{"formula": "CaCu₅", "sg": "P6/mmm, hexagonal", "xc": "LDA", "mean atomic volume [Å³ per atom]": 13.8}
{"formula": "VNbO₄(1 0 0) surface", "sg": "P4̄2₁m, tetragonal", "case": "4.7 Å film", "xc": "PBE", "vacuum work function [eV]": 5.19}
{"formula": "Ni₂Cu₅(112̄0) surface", "sg": "R3̄m, rhombohedral", "case": "3.8 Å film", "xc": "PET-OMat-S (machine-learned potential)", "surface energy [J m⁻²]": 1.96}
{"formula": "GaAl₃Sb₄(112̄0) surface", "sg": "R3m, rhombohedral", "case": "4.4 Å film", "xc": "PBEsol", "average nearest-neighbor distance [angstrom]": 2.618, "film thickness measured between the outermost atomic centers [angstrom]": 2.781, "shortest interatomic distance [angstrom]": 2.604}
{"formula": "TaSeS", "case": "two-dimensional (2D) nanosheet", "xc": "PBEsol", "calculated band gap [eV]": 0.00}
{"formula": "In₂Ga₄PSb₃As₂", "sg": "Pm, monoclinic", "xc": "PBE", "average bond length from As to its 4 closest atoms [angstrom]": 2.595, "average bond length from Sb to its 4 closest atoms [angstrom]": 2.711}
{"formula": "Zn₂TiSnO₆", "sg": "R3, rhombohedral", "xc": "PBEsol", "crystal density [g/cm3]": 6.010, "average nearest-neighbor distance [angstrom]": 1.959, "a-axis lattice constant [angstrom]": 5.196, "lattice parameter c [angstrom]": 13.94, "average bond length from Zn to its 6 closest atoms [angstrom]": 2.141}
{"formula": "Sb₂STe₂", "sg": "R3m, rhombohedral", "case": "two-dimensional (2D) nanosheet, 1 layer", "xc": "PBE+D3(BJ)", "cleaving energy [J m⁻²]": 0.48}
{"formula": "Ba₂Sr₂MoRuO₈", "sg": "Amm2, orthorhombic", "case": "neutral missing Ba atom (V_Ba) (site 1 of 2), 28-atom cell, from the pure elements", "xc": "PBEsol", "remark": "doubtful: it includes the strain energy of another functional's geometry", "defect formation enthalpy ΔHf [eV]": 5.59}
{"formula": "GaAlN₂(112̄0) surface", "sg": "R3m, rhombohedral", "case": "9.4 Å film", "xc": "PBE0@PBE", "electron affinity [eV]": 2.96}
{"formula": "Hf₂ZrTiO₈", "sg": "I4̄, tetragonal", "xc": "PBEsol", "crystal density [g/cm3]": 7.991, "average nearest-neighbor distance [angstrom]": 1.974, "a-axis lattice constant [angstrom]": 5.009, "lattice parameter c [angstrom]": 10.34, "average bond length from Ti to its 4 closest atoms [angstrom]": 1.856}
{"formula": "tetragonal perovskite barium titanate", "case": "neutral Ti-on-Ba antisite defect (Ti_Ba), 40-atom cell, from the pure elements", "xc": "WC", "remark": "doubtful: it includes the strain energy of another functional's geometry", "defect formation enthalpy ΔHf [eV]": 3.10}